Computed values

formula, space group, theory, result
C3H10Mn2N2Se2, "Cmc21, No. 36", r2SCAN+rVV10, B/G 2.95; longitudinal acoustic velocity 3.80 km/s; transverse acoustic velocity 1.83 km/s; v_m 2.06 km/s; Debye temp. 272 K; minimum phonon thermal conductivity 0.82 W m⁻¹ K⁻¹
ZnVF5, P21/c, r2SCAN+U shifted to the HSE06 gap, direct absorption edge (α = 1 μm⁻¹) 3.67 eV; calculated E_onset − E_g 0.05 eV; direct absorption edge (α = 10 μm⁻¹) 7.19 eV; α_dir(589 nm) 0.00 per μm; maximum theoretical PV efficiency for a 0.5-micrometer-thick absorber (direct absorption only) 0.5 %
Al2Ba2CoF14Mn, "C2/c, No. 15", HSE06, calculated minimum vertical gap between the valence and conduction bands 5.22 eV
MgMnSn, "Pnma, No. 62", r²SCAN, Mn 3d contribution to N(E_F) in states per eV per Mn atom 0.071; Sn 5s contribution to N(E_F) in states per eV per Sn atom 0.002; Sn 5p contribution to N(E_F) in states per eV per Sn atom 0.075
Au3Ba4Cu, "Pmm2, No. 25", r²SCAN, ratio of absorption cross-section to particle volume for a small sphere suspended in water at wavelengths of 400 to 700 nm 34 μm²/μm³; ratio of absorption cross-section to particle volume for a small sphere suspended in water at wavelengths of 700 to 1350 nm 8.7 μm²/μm³
PdS2O5, Cmcm, r2SCAN+rVV10 shifted to the HSE06 gap, n(0) 1.96; optical permittivity ε_opt 3.84; 589 nm refractive index 2.02; Δn (long-wavelength limit) 0.111; Δn(589 nm) 0.138; direct absorption edge (α = 1 μm⁻¹) 3.94 eV
Ca2Mn2Si3O12, I41/acd, r2SCAN+U, EFG tensor eigenvalue V_zz for Ca -3.13 ×10²¹ V/m²; EFG asymmetry (Ca) 0.16; Ca quadrupolar coupling constant C_Q (absolute value) 3.09 MHz; Ca NQR frequency ν_NQR (highest line) 0.661 MHz; EFG tensor eigenvalue V_zz for Mn 3.56 ×10²¹ V/m²; EFG asymmetry (Mn) 0.41
NbPd3, P63/mmc, r²SCAN, interband contribution to ε_2 at 0.5 eV 27; interband contribution to ε_2 at 0.75 eV 21; interband contribution to ε_2 at 1 eV 22; interband contribution to ε_2 at 1.25 eV 34; interband contribution to ε_2 at 1.5 eV 29; interband contribution to ε_2 at 2 eV 43
Ir4La2Sb3Sc, "P-4m2, No. 115", r²SCAN, average QTAIM atomic volume of La 21.7 Å^3; average QTAIM atomic volume of Sc 11.0 Å^3; average QTAIM atomic volume of Ir 24.5 Å^3; average QTAIM atomic volume of Sb 20.9 Å^3
CGeTiV, "P63mc, No. 186", r²SCAN, interband contribution to ε_2 at 3 eV 15; interband contribution to ε_2 at 5 eV 15
Pd2Bi, Cmc21, r²SCAN, ε_1 at 633 nm -6.5; imaginary relative permittivity (2nk) at 633 nm 19
CuNi2Sc5, "I4/mcm, No. 140", r²SCAN, average volume per atom 18.5 Å^3/atom